{"compound": "elementary step CNH₂* + * → NH₂* + C* on Mo(321)", "method": "r2SCAN+rVV10//rev-vdW-DF2", "remark": "the same calculation in rev-vdW-DF2 missed its lab check", "forward activation barrier from the adsorbed reactant [eV]": 0.90}
{"compound": "loss of one H atom from adsorbed SiHF₃ to the surface, forming SiF₃* and H*, on Si-terminated TiSi₂ (C54) (111)", "method": "rev-vdW-DF2", "remark": "this method missed its lab check; a pose with a barely broken bond is lower; DFT didn't follow the whole path", "forward activation barrier from the adsorbed reactant [eV]": 0.22}
{"compound": "bond scission of adsorbed BCl₃ that gives BCl₂* and Cl* on rhodium (111)", "method": "r2SCAN+rVV10//rev-vdW-DF2", "remark": "the same calculation in rev-vdW-DF2 missed its lab check; the slab's lower magnetic state isn't used", "forward activation barrier from the adsorbed reactant [eV]": 0.06, "transition-state energy referenced to the vapor-phase reactant [eV]": -1.70}
{"compound": "reaction Al(CH3CH(CH2)CH3)2(hfac)* → Al(CH3CH(CH2)CH3)2* + hfac* on Al-terminated θ-CuAl2(001)", "system": "hfac: hexafluoroacetylacetonate", "method": "rev-vdW-DF2", "remark": "this method missed its lab check; DFT didn't follow the whole path", "forward activation barrier from the adsorbed reactant [eV]": 0.86, "transition-state energy referenced to the vapor-phase reactant [eV]": -1.83}
{"compound": "reaction Ir(EtCp)(cod)* → Ir(cyclo[C(CHCH3)CHCHCHCH])(cod)* + H* on Ir(211)", "system": "cod: 1,5-cyclooctadiene", "method": "optB88-vdW//rev-vdW-DF2", "remark": "the same calculation in rev-vdW-DF2 missed its lab check", "forward activation barrier from the adsorbed reactant [eV]": 0.81, "transition-state energy referenced to the vapor-phase reactant [eV]": -3.35}
{"compound": "splitting of surface-bound MoNCl₄ into surface-bound MoNCl₃ and one chlorine adatom on the (001) face of beta-Mo₂N terminated by molybdenum and nitrogen", "method": "rev-vdW-DF2", "remark": "this method missed its lab check", "forward activation barrier from the adsorbed reactant [eV]": 0.63}
{"compound": "SiBr₂* → SiBr* + Br* on Si-terminated TiSi(210) (b < c < a)", "method": "rev-vdW-DF2", "remark": "this method missed its lab check", "forward activation barrier from the adsorbed reactant [eV]": 0.13, "transition-state energy referenced to the vapor-phase reactant [eV]": -2.58}
{"compound": "reaction Ru(C6H6)(tmm)* → Ru(tmm)* + C6H6* on Ru(0001)", "system": "tmm: trimethylenemethane", "method": "r2SCAN+rVV10//rev-vdW-DF2", "remark": "the same calculation in rev-vdW-DF2 missed its lab check; the path may rise further; only an estimate, as no saddle converged", "forward activation barrier from the adsorbed reactant [eV]": 1.17, "transition-state energy referenced to the vapor-phase reactant [eV]": -0.93}
{"compound": "the reaction SiH2Cl2* → SiH2Cl* + Cl* on Ni/Si-terminated NiSi(111) precovered with 2.6 Si per nm²", "system": "1.16 nm² cell", "method": "RPBE//rev-vdW-DF2", "remark": "the reactant is unbound in this method, so this means little", "forward activation barrier from the adsorbed reactant [eV]": 0.98}
{"compound": "SiH₂I₂* → SiHI₂* + H* on Si-terminated CoSi₂(111) with 16.1 Si/nm² preadsorbed", "system": "A = 1.12 nm²", "method": "r2SCAN+rVV10//rev-vdW-DF2", "remark": "the same calculation in rev-vdW-DF2 missed its lab check on clean surfaces' barriers", "forward activation barrier from the adsorbed reactant [eV]": 0.46, "activation energy of the reverse reaction from the separately adsorbed products [eV]": 1.53, "transition-state energy referenced to the vapor-phase reactant [eV]": -0.06}
{"compound": "SiClCH₂CHCH₂_ad → SiCH₂CHCH₂_ad + Cl_ad on IrSi (011) (Si-terminated, axes b < a < c)", "method": "RPBE//rev-vdW-DF2", "remark": "the saddle has no imaginary mode on a rigid slab", "forward activation barrier from the adsorbed reactant [eV]": 0.35}
{"compound": "hydrogen loss from adsorbed CH₃CHCH (CH₃CHCH* → CH₃CCH* + H*) on the Mo/Si-terminated (110) slab of tetragonal MoSi₂", "method": "r2SCAN+rVV10//rev-vdW-DF2", "remark": "the same calculation in rev-vdW-DF2 missed its lab check", "forward activation barrier from the adsorbed reactant [eV]": 0.20}
{"compound": "dissociation of Si(CH₃)₂(OC(CH₃)(CHC(CH₃)(O)))* into Si(CH₃)(OC(CH₃)(CHC(CH₃)(O)))* and CH₃* on Ni(111)", "method": "RPBE//rev-vdW-DF2", "forward activation barrier from the adsorbed reactant [eV]": 0.65}
{"compound": "C₂H₂* → CHC* + H* on the Si-terminated NiSi₂(111) surface", "method": "r2SCAN+rVV10//rev-vdW-DF2", "remark": "the same calculation in rev-vdW-DF2 missed its lab check", "forward activation barrier from the adsorbed reactant [eV]": 1.67, "transition-state energy referenced to the vapor-phase reactant [eV]": -0.46}
{"compound": "the reaction AlH2Cl* → AlHCl* + H* on Al-terminated Al3Ti(110)", "method": "r2SCAN+rVV10//rev-vdW-DF2", "remark": "the same calculation in rev-vdW-DF2 missed its lab check", "forward activation barrier from the adsorbed reactant [eV]": 0.43, "transition-state energy referenced to the vapor-phase reactant [eV]": -1.71}
{"compound": "the reaction C2H5* → C2H4* + H* on N-terminated ε-TaN(10-11)", "method": "r2SCAN+rVV10//rev-vdW-DF2", "remark": "the same calculation in rev-vdW-DF2 missed its lab check", "forward activation barrier from the adsorbed reactant [eV]": 0.44}
{"compound": "scission of surface-bound Ti(HBr)(NH₂)Br₂ into surface-bound Ti(NH₂)Br₂ and HBr on the N/Ti termination of TiN(100)", "method": "r2SCAN+rVV10//rev-vdW-DF2", "remark": "the same calculation in rev-vdW-DF2 missed its lab check; freeing the products takes more than this barrier; only an estimate, as no saddle converged; a reactant or product has no intact minimum", "forward activation barrier from the adsorbed reactant [eV]": 0.27}
{"compound": "reaction Al(C2H5)(acac)* → Al(acac)* + C2H5* on Al/Ni-terminated NiAl(110)", "system": "acac: acetylacetonate", "method": "rev-vdW-DF2", "remark": "this method missed its lab check", "forward activation barrier from the adsorbed reactant [eV]": 0.83}
{"compound": "loss of Cl from Al(CH₃CH(CH₂)CH₃)Cl* to form Al(CH₃CH(CH₂)CH₃)* and Cl* on the mixed Al/Ir termination of IrAl(110)", "method": "r2SCAN+rVV10//rev-vdW-DF2", "remark": "the same calculation in rev-vdW-DF2 missed its lab check", "forward activation barrier from the adsorbed reactant [eV]": 0.17}
{"compound": "SiClI(a) → SiCl(a) + I(a) on the (110) face of CsCl-prototype RuSi terminated by both Ru and Si", "method": "rev-vdW-DF2", "remark": "this method missed its lab check", "forward activation barrier from the adsorbed reactant [eV]": 0.05}
{"compound": "the reaction SiF2N(CH3)2* → SiFN(CH3)2* + F* on Si-terminated tetragonal WSi2(112)", "method": "r2SCAN+rVV10//rev-vdW-DF2", "remark": "the same calculation in rev-vdW-DF2 missed its lab check", "forward activation barrier from the adsorbed reactant [eV]": 0.79}
{"compound": "formation of cyclo[C(O)CCCHCHCHCHCH]* and H* from cyclo[C(O)CCHCHCHCHCHCH]* on the Cu(111) facet", "method": "rev-vdW-DF2", "remark": "this method missed its lab check", "forward activation barrier from the adsorbed reactant [eV]": 1.39}
{"compound": "reaction Mo((CH3)3CN)(N(CH3)2)2* → Mo((CH3)3CN)(N(CH3)2)* + N(CH3)2* on Si-terminated Mo3Si(110)", "method": "optB88-vdW//rev-vdW-DF2", "remark": "the same calculation in rev-vdW-DF2 missed its lab check", "forward activation barrier from the adsorbed reactant [eV]": 0.38}
{"compound": "the reaction Al(CH3)2Br* → Al(CH3)2* + Br* on Al-terminated γ-TiAl(110)", "method": "RPBE//rev-vdW-DF2", "remark": "the top lies below the separated reactants or products", "forward activation barrier from the adsorbed reactant [eV]": 0.12, "transition-state energy referenced to the vapor-phase reactant [eV]": -0.40}